First-principles data

## In7As4Sb3 in P1, no. 1, Sn dopant on an In site (Sn_In) (site 2 of 4), sublattice concentration 1/14
PET-MAD-S 1.6 (machine-learned potential) results
energy of substitution: 0.55 eV

## Ga2SeS in P3m1, Si substituting for Ga (site 4 of 4), 1 in 16
PBE+D3 results
remark: doubtful: it includes the strain energy of another functional's geometry
energy of substitution: 1.60 eV

## MoW2S4Se2, P dopant on a Se site (P_Se) (next to 2 Mo and 1 W) in a sheet, sublattice concentration 1/6
MACE-MPA-0 (machine-learned potential) results
energy of substitution: 1.02 eV

## Sn2In3Ag3 in P3m1, no. 156, Pb dopant on an In site (Pb_In) (next to 9 In and 3 Sn), sublattice concentration 1/12
GGA-PBE results
remark: doubtful: it includes the strain energy of another functional's geometry
energy of substitution: 0.03 eV

## SnTaBa2O6 in P4/mmm, no. 123, In dopant on a Sn site (In_Sn), sublattice concentration 1/4
GGA-PBE results
energy of substitution: -0.94 eV

## SnGe2Si3N8 in Pm, no. 6, Al dopant on a Ge site (Al_Ge) (site 1 of 2), sublattice concentration 1/4
PET-OMat-S (machine-learned potential) results
energy of substitution: -1.65 eV

## H2ZnSiO4 in Pm, no. 6, Sb dopant on a Si site (Sb_Si), sublattice concentration 1/4
GGA-PBE results
remark: doubtful: it includes the strain energy of another functional's geometry
energy of substitution: 4.61 eV

## cubic BAs in F-43m, S substituting for As, 1 in 16
PW91 results
remark: doubtful: it includes the strain energy of another functional's geometry
energy of substitution: 1.39 eV

## BiNbLi2O6 in R-3, no. 148, Ti dopant on a Bi site (Ti_Bi), sublattice concentration 1/4
MACE-MPA-0 (machine-learned potential) results
energy of substitution: -6.12 eV

## HfS2, I dopant on a S site (I_S) in a sheet, sublattice concentration 1/24
MACE-MPA-0 (machine-learned potential) results
energy of substitution: 0.40 eV

## Ti4VCrC4 in P-1, S substituting for C (next to 2 Cr, 3 Ti and 1 V), 1 in 12
r²SCAN results
remark: doubtful: it includes the strain energy of another functional's geometry
energy of substitution: 0.53 eV

## Nb4As3P in C2, no. 5, W dopant on a Nb site (W_Nb) (site 1 of 3), sublattice concentration 1/16
optB88-vdW results
remark: doubtful: it includes the strain energy of another functional's geometry
energy of substitution: 1.50 eV

## Zr3HfN4 in Pm-3m, no. 221, Ta dopant on a Hf site (Ta_Hf), sublattice concentration 1/4
PET-OMat-S (machine-learned potential) results
energy of substitution: 1.76 eV

## PtIrTi2Si4 in Pm, no. 6, Zr dopant on a Ti site (Zr_Ti) (site 2 of 2), sublattice concentration 1/8
r²SCAN results
remark: doubtful: it includes the strain energy of another functional's geometry
energy of substitution: 0.09 eV

## rhodochrosite (MnCO3) in R-3c, Ga substituting for Mn, 1 in 8
GGA-PBEsol results
energy of substitution: 1.29 eV

## Ti4Si3Ge in Fmmm, Sc substituting for Ti (site 2 of 2), 1 in 16
GGA-PBE results
remark: doubtful: it includes the strain energy of another functional's geometry
energy of substitution: 0.13 eV

## HgMgSeTe in R3m, no. 160, P dopant on a Se site (P_Se), sublattice concentration 1/7
GGA-PBEsol results
energy of substitution: 1.77 eV

## AlIn2Sb3 in I-4m2, no. 119, Ga dopant on an Al site (Ga_Al), sublattice concentration 1/5
GGA-PBEsol results
energy of substitution: 0.03 eV

## PbCdLi2 in Fm-3m, no. 225, Au dopant on a Cd site (Au_Cd), sublattice concentration 1/8
PBE+D3(BJ) results
remark: doubtful: it includes the strain energy of another functional's geometry
energy of substitution: -0.33 eV

## SrLi2GeS4 in I-42m, no. 121, Bi dopant on a Ge site (Bi_Ge), +0.8% (001) epitaxial strain, dopant fraction 1/4
GGA-PBE results
remark: doubtful: it includes the strain energy of another functional's geometry
energy of substitution: 2.23 eV

## Pd3P in Pnma, S substituting for P, 1 in 8
r²SCAN results
energy of substitution: 1.26 eV

## ZnCdMgS3 in P3m1, no. 156, Te dopant on a S site (Te_S) (next to 3 Cd and 3 Zn), sublattice concentration 1/12
GGA-PBE results
remark: doubtful: it includes the strain energy of another functional's geometry
energy of substitution: 1.17 eV

## RuIrO4 in Cmmm, P substituting for O (next to 2 Ir and 1 Ru), under -1.5% of biaxial strain in the (100) plane ({110} on the underlying tetragonal axes), 1 in 16
GGA-PBEsol results
energy of substitution: 3.05 eV

## AlGaAu in R-3m, no. 166, Pt dopant on an Au site (Pt_Au), sublattice concentration 1/8
GGA-PBE results
remark: doubtful: it includes the strain energy of another functional's geometry
energy of substitution: -1.20 eV

## Mo2SSe3 in P3m1, no. 156, Bi dopant on a Mo site (Bi_Mo) (next to 6 Se), sublattice concentration 1/8
LDA results
remark: doubtful: it includes the strain energy of another functional's geometry
energy of substitution: 5.72 eV

## SnMoSi in P3_212, no. 153, Bi dopant on a Sn site (Bi_Sn), sublattice concentration 1/9
rev-vdW-DF2 results
remark: doubtful: it includes the strain energy of another functional's geometry
energy of substitution: 1.48 eV

## NbSiC2 in P6_3mc, no. 186, Ta dopant on a Nb site (Ta_Nb), sublattice concentration 1/8
PET-OMat-S (machine-learned potential) results
energy of substitution: -0.23 eV

## SnPb2I6 in P3m1, no. 156, Al dopant on a Pb site (Al_Pb) (site 2 of 2), sublattice concentration 1/8
vdW-DF-C09 results
remark: doubtful: it includes the strain energy of another functional's geometry
energy of substitution: 0.89 eV

## NiTeSe in P3m1, no. 156, Co dopant on a Ni site (Co_Ni), sublattice concentration 1/9
MACE-MPA-0 (machine-learned potential) results
remark: doubtful: it includes the strain energy of another functional's geometry
energy of substitution: -0.03 eV

## rock-salt LiCl in Fm-3m, Mg substituting for Li, 1 in 27
SevenNet-l3i5 (machine-learned potential) results
energy of substitution: -0.14 eV

## Ca3AsCl3 in Pm-3m, no. 221, Se dopant on a Cl site (Se_Cl), sublattice concentration 1/12
LDA results
energy of substitution: 2.63 eV

## NbTaAl2N4O2 in P1, no. 1, Si dopant on a N site (Si_N) (site 3 of 4), sublattice concentration 1/12
MACE-MPA-0 (machine-learned potential) results
energy of substitution: 4.58 eV